Calculated properties

a-HfO2 (6.7 OH/nm²), reaction O-H* + ZrCl4 → O-ZrCl3* + HCl at a full inhibitor layer of aniline (bound by aniline + OH* → C6H6N* + H2O; 4.2 per nm²), less one molecule per cell,, surface cell area 1.19 nm²
functional: r2SCAN+rVV10
remark: one patch of a glass that a learned potential made
length of the reacting H–Cl bond in the transition-state structure: 1.34 angstrom
shorter reacting Zr-O distance at the transition state: 2.00 angstrom
longer forming-or-breaking Zr-O distance at the TS: 2.10 angstrom
length of the reacting O–H bond in the transition-state structure: 1.80 angstrom
length of the reacting Zr–Cl bond in the transition-state structure: 2.74 angstrom

a-SiO2 (4.1 OH/nm²), reaction O-H* + TiBr4 → O-TiBr3* + HBr at a full inhibitor layer of (dimethylamino)trimethylsilane (bound by SiMe3(NMe2) + H* → SiC3H9* + C2H7N; 2.8 per nm²), less one molecule per cell,, at a gas pressure of 10 Pa, in a 1.45 nm² simulation cell
functional: transition-state theory on HSE06-D3(BJ)//r2SCAN+rVV10
remark: not checked against measurements; one patch of a glass that a learned potential made; the slab has a lower form; with estimated vibrations
lg(r_net / s⁻¹) per site, competing pathways excluded, T = 250 °C: -1.2
lg(r_net / s⁻¹) per site, competing pathways excluded, T = 400 °C: -1.0
lg(r_net / s⁻¹) per site, competing pathways excluded, T = 550 °C: -0.9

amorphous MoO3 with 4.1 OH per nm² (a model of molybdenum's native oxide), carrying the product of Ru(cymene)(chd) → Ru(cymene)* + chd, reaction Ru(cymene)* + H2 → Ru(H2)* + cymene, surface cell area 1.46 nm²
functional: rev-vdW-DF2//r2SCAN+rVV10
remark: not checked against measurements; a lower path may exist; from a constrained structure, not a true saddle; one patch of a glass that a learned potential made; the precursor's own reaction is doubtful
energy of the transition state with respect to the separated reactants: 1.00 eV

Ru(0001) surface covered by a quarter monolayer of oxygen on hcp sites in a (2×2) pattern, reaction Hf(OtBu)4 → Hf(OtBu)3* + OtBu* (Hf(OtBu)4 = tetrakis(tert-butoxo)hafnium), surface cell area 1.76 nm²
functional: optB88-vdW//r2SCAN+rVV10
remark: not checked against measurements
reaction energy from the separated reactants to the adsorbed products, with the surface annealed: -2.69 eV

wurtzite CoO(0001) with 5.7 bridging OH per nm² (a model of cobalt's native oxide), reaction MoO2Cl2 → MoO2Cl* + Cl* at a full inhibitor layer of aniline (bound by aniline + OH* → C6H6N* + H2O; 3.6 per nm²), less one molecule per cell,, 1.40 nm² cell
functional: optB88-vdW//r2SCAN+rVV10
remark: not checked against measurements; other bonds change too; this method nearly closes the oxide's gap
final-state energy with products adsorbed, relative to reactants at infinite separation: -3.04 eV

clean germanium (100) surface with p(2×2) ordering of buckled dimers, Si3H8 adsorbed, surface cell area 1.28 nm²
functional: transition-state theory on HSE06-D3(BJ)//r2SCAN+rVV10
remark: not checked against measurements
Arrhenius activation energy for molecular desorption (250 °C): 1.04 eV
log10 of the first-order rate constant for molecular desorption in s⁻¹ at 150 °C: 5.9
log10 of the first-order rate constant for molecular desorption in s⁻¹ at 250 °C: 8.3
log10 of the first-order rate constant for molecular desorption in s⁻¹ at 350 °C: 9.9
log10 of the first-order rate constant for molecular desorption in s⁻¹ at 450 °C: 11.0

W(110) (clean surface), reaction MoOF4 → MoF4* + O* at a full inhibitor layer of aniline (bound by aniline → C6H6N* + ½ H2; 2.7 per nm²), less one molecule per cell,, surface cell area 1.48 nm²
functional: optB88-vdW//r2SCAN+rVV10
remark: not checked against measurements; from a constrained structure, not a true saddle
energy of the transition state with respect to the separated reactants: -4.10 eV
increase in TS energy caused by the inhibitor, relative to the uninhibited surface, each at its best site: -0.46 eV

hydroxylated m-ZrO2(-111) slab carrying 4.5 bridging OH per nm², (benzene)(1,3-cyclohexadiene)ruthenium adsorbed, surface cell area 1.33 nm²
functional: optB88-vdW//r2SCAN+rVV10
remark: not checked against measurements
molecular adsorption energy, E(surface + molecule) − E(surface) − E(molecule): -1.03 eV

amorphous Si3N4, surface groups: 4.3 NH2/nm² + 4.3 NH/nm², tetrakis(dimethylamido)hafnium adsorbed on a full inhibitor layer of 1,2-ethanedithiol (bound by ethanedithiol + NH2* → C2H5S2* + NH3; 3.4 per nm²), surface cell area 1.16 nm²
functional: rev-vdW-DF2//r2SCAN+rVV10
remark: not checked against measurements; one patch of a glass that a learned potential made; the reference layer relaxed to a lower form; the slab has a lower form
molecular adsorption energy, E(surface + molecule) − E(surface) − E(molecule): -0.71 eV

disordered RuO2 layer on Ru(0001), with 3.8 OH per nm² (a model of ruthenium's native oxide), reaction HfCp(OMe)3 → Hf(C5H5)(OMe)2* + OMe* (HfCp(OMe)3 = (cyclopentadienyl)trimethoxohafnium), 1.57 nm² cell
functional: r2SCAN+rVV10
remark: this method missed its lab check on barriers; includes a change of the surface's moments; includes a rearrangement of the surface; one patch of a glass that a learned potential made; the saddle may be that of another motion
ΔE‡ (from the adsorbed state): 1.67 eV

Cu(111) (clean) vs. a-SiO2 (4.1 OH nm⁻²), initial uptake of dicarbonyl(cyclopentadienyl)cobalt with no inhibitor, precursor pressure of 10 Pa
functional: transition-state theory on rev-vdW-DF2//r2SCAN+rVV10 (no better than guessing on published processes)
remark: this method missed its lab check on sticking probabilities; first steps on ideal surfaces, not a film's selectivity; one patch of a glass that a learned potential made; the limits are for a further step that takes 1 s or no time; the slab has a lower form; this approach missed its lab check on selectivity; uptake on Cu(111) may be too high; uptake on SiO2 may be too low
lower limit of the common logarithm of the Cu(111)-to-SiO2 uptake-rate ratio at 150 °C: 13.2
lower limit of the common logarithm of the Cu(111)-to-SiO2 uptake-rate ratio at 250 °C: 8.3
lower limit of the common logarithm of the Cu(111)-to-SiO2 uptake-rate ratio at 350 °C: 7.0
upper limit of log10 of the uptake rate on Cu(111) over that on SiO2 at 150 °C: 18.4
upper limit of log10 of the uptake rate on Cu(111) over that on SiO2 at 250 °C: 15.7
upper limit of log10 of the uptake rate on Cu(111) over that on SiO2 at 350 °C: 13.5

hydroxylated hexagonal La2O3(0001), with 10.0 OH per nm², reaction [C6H6N]* + HfCl4 → Cl* + [C6H6N]HfCl3 at a full inhibitor layer of aniline (bound by aniline + OH* → C6H6N* + H2O; 3.3 per nm²), 1.20 nm² cell, gas at 10 Pa
functional: transition-state theory on r2SCAN+rVV10
remark: not checked against measurements; from a constrained structure, not a true saddle; the constraint may raise the top; the products lie above the transition state; the slab has a lower form; the surface has many forms, and lower ones may exist; with estimated vibrations
activation energy of the reaction from the adsorbed state, from the local Arrhenius slope at 250 °C: 0.31 eV
log10(A / s⁻¹) for the reaction from the adsorbed state at 250 °C: 13.1
log10 of the forward rate constant from the adsorbed state (s⁻¹) at 250 °C: 10.2
log10 of the reactive sticking coefficient at 250 °C: -2.2

rutile SnO2(110), hydroxylated (terminal OH: 4.7 nm⁻², bridging OH: 4.7 nm⁻²), reaction Ru(dmbd)(CO)3 → Ru(dmbd)(CO)2* + CO (Ru(dmbd)(CO)3 = tricarbonyl(2,3-dimethylbutadiene)ruthenium), at a gas pressure of 10 Pa, in a 1.29 nm² simulation cell
functional: transition-state theory on optB88-vdW//r2SCAN+rVV10
remark: r2SCAN+rVV10 missed its lab check on sticking probabilities; sensitive to the slab's thickness
activation energy of the reaction from the adsorbed state, from the local Arrhenius slope at 250 °C: 1.20 eV
log10 of the forward rate constant from the adsorbed state (s⁻¹) at 250 °C: 1.5
base-10 logarithm of the reverse rate coefficient in s⁻¹ at 250 °C: 12.9
log10 of the reactive sticking coefficient at 250 °C: -9.6

a-Al2O3 (7.2 OH/nm²), reaction O-[C3H9Si]* + MoO2(acac)2 → O-MoO(acac)2(O[C3H9Si])* (MoO2(acac)2 = bis(acetylacetonato)dioxomolybdenum) at a full inhibitor layer of (dimethylamino)trimethylsilane (bound by SiMe3(NMe2) + H* → SiC3H9* + C2H7N; 2.7 per nm²), less one molecule per cell,, surface cell area 1.11 nm²
functional: ωB97M-V//r2SCAN+rVV10
remark: not checked against measurements; one patch of a glass that a learned potential made; the slab has a lower form
final-state energy with products adsorbed, relative to reactants at infinite separation: -1.15 eV

Co(0001) (clean surface), reaction MoO2Cl2 → MoO2Cl* + Cl* at a full inhibitor layer of butylphosphonic acid (bound by BuPO3H2 → PC4H10O3* + ½ H2; 5.4 per nm²), at a gas pressure of 10 Pa, in a 1.47 nm² simulation cell
functional: transition-state theory on rev-vdW-DF2//r2SCAN+rVV10
remark: not checked against measurements; from a constrained structure, not a true saddle; the inhibitors move aside, over an unknown barrier; the top may be a constrained point on the way into the layer; with estimated vibrations
log10 of the forward rate constant from the adsorbed state (s⁻¹) at 400 °C: -15.6

clean NiSi(010) (Pnma setting, b the shortest axis), reaction Ru(EtCp)2 → C14H17Ru* + H* (by C-H scission; Ru(EtCp)2 = bis(ethylcyclopentadienyl)ruthenium), surface cell area 1.13 nm²
functional: optB88-vdW//r2SCAN+rVV10
remark: r2SCAN+rVV10 missed its lab check on barriers; a higher saddle may lie on the way; crowded by its periodic images; the slab has a lower form
energy of the transition state with respect to the separated reactants: -0.97 eV